Crystal, Space group, Theory, Result
ScLiTe2, R3m, DFT (PBEsol), single-crystal elastic constant C44 -1.49 GPa
TiW2CN2, P3m1, hybrid DFT (HSE06), single-crystal elastic constant C44 223.0 GPa; Poisson's ratio from the Hill-averaged bulk and shear moduli 0.215; longitudinal wave velocity of the polycrystalline aggregate 7.449 km/s; polycrystalline transverse sound velocity 4.490 km/s; elastic Debye temperature θ_D 685.7 K
barium indium phosphide BaIn2P2, R-3m, PET-OMat-S (machine-learned potential), single-crystal elastic constant C44 31.80 GPa; Poisson's ratio from the Hill-averaged bulk and shear moduli 0.230; longitudinal wave velocity of the polycrystalline aggregate 4.161 km/s; polycrystalline transverse sound velocity 2.466 km/s; elastic Debye temperature θ_D 265.4 K
Cd4HgSTe4, R3m, PET-MAD-S 1.6+D3(BJ) (machine-learned potential), single-crystal elastic constant C44 9.51 GPa; Poisson's ratio from the Hill-averaged bulk and shear moduli 0.374; longitudinal wave velocity of the polycrystalline aggregate 3.110 km/s; polycrystalline transverse sound velocity 1.395 km/s; elastic Debye temperature θ_D 146.7 K
YSc2AlN4, R3m, MACE-MPA-0+D3(BJ) (machine-learned potential), single-crystal elastic constant C44 141.3 GPa; Poisson's ratio from the Hill-averaged bulk and shear moduli 0.219; longitudinal wave velocity of the polycrystalline aggregate 8.997 km/s; polycrystalline transverse sound velocity 5.395 km/s; elastic Debye temperature θ_D 793.9 K
HfZr2S3Se3, P3m1, MACE-MPA-0+D3(BJ) (machine-learned potential), single-crystal elastic constant C44 6.75 GPa; Poisson's ratio from the Hill-averaged bulk and shear moduli 0.271
Nb-Cd compound NbCd3, Pm-3m, DFT (PBEsol), single-crystal elastic constant C44 72.50 GPa; Poisson's ratio from the Hill-averaged bulk and shear moduli 0.287; longitudinal wave velocity of the polycrystalline aggregate 4.460 km/s; polycrystalline transverse sound velocity 2.437 km/s; elastic Debye temperature θ_D 303.3 K
Hf-Ta-Rh compound Hf2Ta3Rh, R-3m, SevenNet-l3i5 (machine-learned potential), single-crystal elastic constant C44 25.72 GPa; Poisson's ratio from the Hill-averaged bulk and shear moduli 0.408; longitudinal wave velocity of the polycrystalline aggregate 3.725 km/s; polycrystalline transverse sound velocity 1.468 km/s; elastic Debye temperature θ_D 185.4 K